DFT results

r2SCAN run on Ti2ON2 (space group P1) finished: electron DOS mass mde = 0.99 mₑ, Nc at 300 K = 2.5e+19 per cm³, spacing of the two lowest CBs = 0.56 eV, hole effective mass mp* = 1.3 mₑ, hole density-of-states effective mass = 2.5 mₑ, Nv at 300 K = 9.6e+19 per cm³
r2SCAN run on AgZnF5 (space group C2/c) finished: electron DOS mass mde = 3.5 mₑ, Nc at 300 K = 1.6e+20 per cm³, spacing of the two lowest CBs = 0.20 eV, hole effective mass mp* = 1.8 mₑ, hole density-of-states effective mass = 3.6 mₑ, Nv at 300 K = 1.7e+20 per cm³
r²SCAN+rVV10 run on C8H9ClN4O (space group P-1) finished: electron DOS mass mde = 3.0 mₑ, Nc at 300 K = 1.3e+20 per cm³, spacing of the two lowest CBs = 0.19 eV, hole effective mass mp* = 7.9 mₑ, hole density-of-states effective mass = 7.1 mₑ, Nv at 300 K = 4.8e+20 per cm³
r2SCAN run on HgP2H4 (space group Cc) finished: electron DOS mass mde = 1.6 mₑ, Nc at 300 K = 5.1e+19 per cm³, spacing of the two lowest CBs = 0.23 eV, hole effective mass mp* = 0.90 mₑ, hole density-of-states effective mass = 3.4 mₑ, Nv at 300 K = 1.6e+20 per cm³
r²SCAN+rVV10 run on Mg2TeSe (space group R3m) finished: electron DOS mass mde = 0.22 mₑ, Nc at 300 K = 2.6e+18 per cm³, spacing of the two lowest CBs = 1.82 eV, hole effective mass mp* = 1.0 mₑ, hole density-of-states effective mass = 2.7 mₑ, Nv at 300 K = 1.1e+20 per cm³
r2SCAN run on tetragonal Cu₂Ag₂O₃ (space group No. 141) finished: electron DOS mass mde = 1.7 mₑ, Nc at 300 K = 5.7e+19 per cm³, CB1–CB2 separation within the CBM spin channel = 0.22 eV, hole effective mass mp* = 2.5 mₑ, hole density-of-states effective mass = 3.7 mₑ, Nv at 300 K = 1.8e+20 per cm³
r²SCAN+U+rVV10 run on trigonal VPuKBr₆ (space group No. 163) finished: electron DOS mass mde = 22 mₑ, Nc at 300 K = 2.6e+21 per cm³, CB1–CB2 separation within the CBM spin channel = 0.00 eV, separation between the spin-up and spin-down conduction band minima = 1.66 eV, hole density-of-states effective mass = 21 mₑ, Nv at 300 K = 2.4e+21 per cm³
r²SCAN+rVV10 run on monoclinic PbTl₂GeS₄ (space group No. 14) finished: electron DOS mass mde = 0.97 mₑ, Nc at 300 K = 2.4e+19 per cm³, spacing of the two lowest CBs = 0.03 eV, hole effective mass mp* = 1.5 mₑ, hole density-of-states effective mass = 4.4 mₑ, Nv at 300 K = 2.3e+20 per cm³
r²SCAN+rVV10 run on monoclinic C₁₈H₈Ag₃N₃O₃ (space group No. 15) finished: electron DOS mass mde = 3.5 mₑ, Nc at 300 K = 1.6e+20 per cm³, spacing of the two lowest CBs = 0.03 eV, hole effective mass mp* = 2.5 mₑ, hole density-of-states effective mass = 2.5 mₑ, Nv at 300 K = 9.8e+19 per cm³
r2SCAN run on monoclinic SnTlCsO₃ (space group No. 15) finished: electron DOS mass mde = 0.73 mₑ, Nc at 300 K = 1.6e+19 per cm³, spacing of the two lowest CBs = 0.64 eV, hole effective mass mp* = 1.1 mₑ, hole density-of-states effective mass = 5.5 mₑ, Nv at 300 K = 3.2e+20 per cm³
r²SCAN+U run on Y2NiCoO6 (space group R-3) finished: electron DOS mass mde = 3.2 mₑ, Nc at 300 K = 1.4e+20 per cm³, CB1–CB2 separation within the CBM spin channel = 0.67 eV, separation between the spin-up and spin-down conduction band minima = 0.48 eV, hole effective mass mp* = 0.77 mₑ, hole density-of-states effective mass = 1.6 mₑ
r2SCAN run on cubic ZrS₂ (space group No. 227) finished: electron DOS mass mde = 0.57 mₑ, Nc at 300 K = 1.1e+19 per cm³, spacing of the two lowest CBs = 0.00 eV, hole effective mass mp* = 1.0 mₑ, hole density-of-states effective mass = 2.3 mₑ, Nv at 300 K = 8.9e+19 per cm³
r2SCAN run on orthorhombic PuLiO₃ (space group No. 62) finished: electron DOS mass mde = 1.8 mₑ, Nc at 300 K = 5.9e+19 per cm³, CB1–CB2 separation within the CBM spin channel = 0.00 eV, separation between the spin-up and spin-down conduction band minima = 0.91 eV, hole effective mass mp* = 2.6 mₑ, hole density-of-states effective mass = 1.7 mₑ
r²SCAN+rVV10 run on monoclinic Co₂La₁₀Cs₂I₁₇ (space group No. 12) finished: electron DOS mass mde = 1.6 mₑ, Nc at 300 K = 5.2e+19 per cm³, CB1–CB2 separation within the CBM spin channel = 0.09 eV, hole effective mass mp* = 5.1 mₑ, hole density-of-states effective mass = 4.0 mₑ, Nv at 300 K = 2e+20 per cm³
r²SCAN+U run on orthorhombic CoCaSrF₇ (space group No. 62) finished: electron DOS mass mde = 27 mₑ, Nc at 300 K = 3.5e+21 per cm³, CB1–CB2 separation within the CBM spin channel = 0.00 eV, hole effective mass mp* = 26 mₑ, hole density-of-states effective mass = 19 mₑ, Nv at 300 K = 2.1e+21 per cm³
r2SCAN run on orthorhombic Al₂K₂Si₃O₁₀ (space group No. 43) finished: electron DOS mass mde = 0.50 mₑ, Nc at 300 K = 8.8e+18 per cm³, spacing of the two lowest CBs = 1.70 eV, hole effective mass mp* = 4.2 mₑ, hole density-of-states effective mass = 4.1 mₑ, Nv at 300 K = 2.1e+20 per cm³
r2SCAN run on trigonal RaBPO₅ (space group No. 154) finished: electron DOS mass mde = 0.44 mₑ, Nc at 300 K = 7.3e+18 per cm³, spacing of the two lowest CBs = 1.32 eV, hole effective mass mp* = 2.8 mₑ, hole density-of-states effective mass = 2.7 mₑ, Nv at 300 K = 1.1e+20 per cm³
r2SCAN run on YCuSnSe3 (space group P21/m) finished: electron DOS mass mde = 1.1 mₑ, Nc at 300 K = 2.8e+19 per cm³, spacing of the two lowest CBs = 0.40 eV, hole effective mass mp* = 1.3 mₑ, hole density-of-states effective mass = 2.3 mₑ, Nv at 300 K = 8.8e+19 per cm³
r²SCAN+rVV10 run on monoclinic CaRaBr₄ (space group No. 13) finished: electron DOS mass mde = 0.35 mₑ, Nc at 300 K = 5.1e+18 per cm³, spacing of the two lowest CBs = 0.54 eV, hole effective mass mp* = 3.8 mₑ, hole density-of-states effective mass = 5.5 mₑ, Nv at 300 K = 3.2e+20 per cm³
HSE06+SOC run on ZnS polytype 54R finished: electron DOS mass mde = 0.20 mₑ, Nc at 300 K = 2.3e+18 per cm³, hole effective mass mp* = 1.3 mₑ, mh* in the lightest direction = 1.2 mₑ, mh* in the heaviest direction = 1.7 mₑ, hole density-of-states effective mass = 1.4 mₑ [lab value: ZnS (phase not stated): hole mass 0.57 m_e (average weighted mass)]
r²SCAN+U run on monoclinic VYF₇ (space group No. 14) finished: electron DOS mass mde = 22 mₑ, Nc at 300 K = 2.5e+21 per cm³, CB1–CB2 separation within the CBM spin channel = 0.00 eV, separation between the spin-up and spin-down conduction band minima = 0.76 eV, hole effective mass mp* = 8.7 mₑ, hole density-of-states effective mass = 9.4 mₑ
r2SCAN run on monoclinic ZrYbSi₂O₇ (space group No. 5) finished: electron DOS mass mde = 2.4 mₑ, Nc at 300 K = 9.3e+19 per cm³, spacing of the two lowest CBs = 0.21 eV, energy separation between the two highest valence bands = 0.01 eV
r2SCAN run on monoclinic CuGeO₃ (space group No. 14) finished: electron DOS mass mde = 12 mₑ, Nc at 300 K = 9.9e+20 per cm³, CB1–CB2 separation within the CBM spin channel = 0.00 eV, hole effective mass mp* = 6.7 mₑ, hole density-of-states effective mass = 5.2 mₑ, Nv at 300 K = 3e+20 per cm³
r²SCAN+rVV10 run on trigonal YPbNaBr₆ (space group No. 163) finished: electron DOS mass mde = 2.1 mₑ, Nc at 300 K = 7.4e+19 per cm³, spacing of the two lowest CBs = 0.17 eV, hole effective mass mp* = 0.78 mₑ, hole density-of-states effective mass = 0.72 mₑ, Nv at 300 K = 1.5e+19 per cm³